First-principles data

When the v<sub>O</sub>-v<sub>Al</sub> associate in θ-Al<sub>2</sub>O<sub>3</sub> (#12) (charge +2, spin 3/2, on the Al site with 4 O at a mean 1.77 Å and the O site with 3 Al at a mean 1.83 Å, about Cs symmetry, nucleus: Al with 6 O at 1.85 to 2.02 Å, 1.91 Å from the atom with the most spin, mean of 2 alike) is calculated with DD-PBE0 on HSE06 geometries (remark: the ground state is unsure), the quadrupole coupling constant C<sub>Q</sub>(²⁷Al) is 3.55 MHz and the spin density integrated over the atom's Voronoi cell is -0.006 electrons.

We ran DD-PBE0 on HSE06 geometries on the H<sub>i</sub>-H<sub>i</sub> associate in wurtzite AlN (#186) (charge -1, spin 1/2, about C3v symmetry, nucleus: Al with 4 N at 1.84 to 1.91 Å, 3.97 Å from the atom with the most spin, mean of 3 alike) (remark: this charge is never the stable one) and found that its quadrupole coupling constant C<sub>Q</sub>(²⁷Al) is 2.81 MHz and its spin density integrated over the atom's Voronoi cell is 0.015 electrons.